formula; symmetry; observed; theory; result
Y2PdAg; Fm-3m; -; PET-OMAD-S (machine-learned potential); "GH 29.70 GPa; E_VRH 79.63 GPa; elastic modulus C11 117.1 GPa; elastic modulus C12 66.24 GPa; elastic modulus C44 32.94 GPa; Hill-averaged Poisson ratio 0.341"
CdHgZn2S4; P-42m; -; Stillinger-Weber (force field); "GH 27.60 GPa; E_VRH 73.83 GPa; elastic modulus C11 110.4 GPa; elastic modulus C12 67.54 GPa; elastic modulus C13 56.46 GPa; elastic modulus C33 101.9 GPa"
Ag3Al5; P-6m2; -; EAM (force field); "GH 29.15 GPa; E_VRH 79.78 GPa; elastic modulus C11 158.0 GPa; elastic modulus C12 88.84 GPa; elastic modulus C13 65.39 GPa; elastic modulus C33 156.4 GPa"
PtBiS; P213; -; PET-OMAD-S (machine-learned potential); "GH 38.91 GPa; E_VRH 104.4 GPa; elastic modulus C11 171.0 GPa; elastic modulus C12 78.89 GPa; elastic modulus C44 34.76 GPa; Hill-averaged Poisson ratio 0.341"
Al3InP2AsSb; P1; -; GFN1-xTB (tight binding); "GH 24.04 GPa; E_VRH 52.74 GPa; highest zone-center phonon frequency of the computed cell 458.8 cm⁻¹; mixing energy relative to In4P2AsSb and Al4P2AsSb in the I-4 structure -213.2 meV atom⁻¹; Hill-averaged Poisson ratio 0.097; hardness (Vickers, empirical estimate) 3.630 GPa"
CsRbKSb; F-43m; -; PET-MAD-S 1.6+D3(BJ) (machine-learned potential); "GH 9.05 GPa; E_VRH 22.50 GPa; elastic modulus C11 20.94 GPa; elastic modulus C12 11.39 GPa; elastic modulus C44 13.88 GPa; Hill-averaged Poisson ratio 0.243"
Mg4SiGeO8; F-43m; -; rigid-ion Morse (force field); "GH 89.30 GPa; E_VRH 228.8 GPa; highest zone-center phonon frequency of the computed cell 895.5 cm⁻¹; mixing energy relative to Mg2SiO4 and Mg2GeO4 in the Fd-3m structure 4.809 meV atom⁻¹; Hill-averaged Poisson ratio 0.281; isotropic aggregate VP 8.729 km/s"
CuSiSbS; R3m; -; PET-OMAD-S (machine-learned potential); "GH 30.01 GPa; E_VRH 78.21 GPa; elastic modulus C11 119.6 GPa; elastic modulus C12 45.55 GPa; elastic modulus C13 32.36 GPa; elastic modulus C33 135.6 GPa"
Mg2GeO4 (magnesium orthogermanate); I-42d; Mg2GeO4 (spinel, Fd-3m): shear modulus = 110 GPa (single crystal, 298 K); rigid-ion Morse (force field); "GH 31.61 GPa; E_VRH 86.09 GPa; elastic modulus C11 118.1 GPa; elastic modulus C12 80.79 GPa; elastic modulus C13 110.3 GPa; elastic modulus C33 160.8 GPa"
ordered In1.5Al0.5O3; P-6m2; -; MACE-MPA-0 (machine-learned potential); "GH 62.46 GPa; E_VRH 166.2 GPa; elastic modulus C11 246.0 GPa; elastic modulus C12 155.3 GPa; elastic modulus C13 105.5 GPa; elastic modulus C33 249.0 GPa"
SnPbSi2O8; P2/m; -; PET-OMAD-S (machine-learned potential); "GH 112.2 GPa; E_VRH 287.0 GPa; Hill-averaged Poisson ratio 0.279; isotropic aggregate VP 7.334 km/s; aggregate shear-wave velocity VS 4.061 km/s; Debye temperature (elastic) 617.6 K"
Y2SeS2; C2/m; -; PET-OMat-S (machine-learned potential); "GH 33.34 GPa; E_VRH 80.82 GPa; highest zone-center phonon frequency of the computed cell 287.4 cm⁻¹; mixing energy relative to Y2Se3 and Y2S3 in the C2/m structure -2.471 meV atom⁻¹; Hill-averaged Poisson ratio 0.212; isotropic aggregate VP 4.811 km/s"
Sc2Mn2NiRh3; Fmmm; -; SevenNet-0 (machine-learned potential); "GH 30.86 GPa; E_VRH 86.00 GPa; highest zone-center phonon frequency of the computed cell 223.3 cm⁻¹; mixing energy relative to ScMnRh2 and ScMnNi2 in the P4/mmm structure -5.085 meV atom⁻¹; Hill-averaged Poisson ratio 0.393; isotropic aggregate VP 4.784 km/s"
Ba3TiZr2O9; P-3m1; -; MACE-MPA-0 (machine-learned potential); "GH 87.01 GPa; E_VRH 219.4 GPa; elastic modulus C11 267.9 GPa; elastic modulus C12 95.06 GPa; elastic modulus C13 95.65 GPa; elastic modulus C33 265.5 GPa"
LiIn2SbS2; I-4m2; -; PBEsol; "GH 16.80 GPa; E_VRH 43.88 GPa; elastic modulus C11 79.14 GPa; elastic modulus C12 25.80 GPa; elastic modulus C13 31.82 GPa; elastic modulus C33 34.36 GPa"
MgCd2Ir9; Imm2; -; MACE-MPA-0 (machine-learned potential); "GH 89.08 GPa; E_VRH 237.4 GPa; highest zone-center phonon frequency of the computed cell 298.8 cm⁻¹; mixing energy relative to MgIr3 and CdIr3 in the Imm2 structure -1.692 meV atom⁻¹; Hill-averaged Poisson ratio 0.333; isotropic aggregate VP 4.444 km/s"